amorphous gallium zinc oxide with an atomic Ga:Zn ratio of 1:1, O atom (neighbours Ga at 1.83 Å (which has 4 O), Ga at 1.93 Å (4 O), Ga at 1.97 Å (4 O); 2.11 Å from the defect) at an O vacancy (charge +2; the missing O was bonded to 2 Ga and 1 Zn; nearest metals Ga at 1.8 Å, Zn at 2.5 Å, Ga at 2.6 Å, Ga at 2.7 Å and Ga at 3.4 Å); r2SCAN with half a core hole (remark: such values missed their lab check; a learned potential made the glass; includes a lasting rearrangement of the glass); shift of the onset of the O K-edge absorption (relative to the same atom without the defect): 0.33 eV; shift of the centroid of the O K-edge absorption (relative to the same atom without the defect): 0.08 eV
a-InGaZnO (In:Ga:Zn = 3:2:1), O atom (neighbours Ga at 1.92 Å (which has 3 O), In at 2.13 Å (6 O), In at 2.16 Å (5 O); 3.0 Å from the defect) at an O vacancy (charge 0; the missing O was bonded to 3 In and 1 Ga; nearest metals Ga at 1.4 Å, In at 1.8 Å, In at 2.3 Å, In at 2.9 Å and Ga at 3.7 Å); r2SCAN with half a core hole (remark: such values missed their lab check; a learned potential made the glass; the structure isn't a minimum in HSE06); shift of the onset of the O K-edge absorption (relative to the same atom without the defect): -0.70 eV; shift of the centroid of the O K-edge absorption (relative to the same atom without the defect): 0.06 eV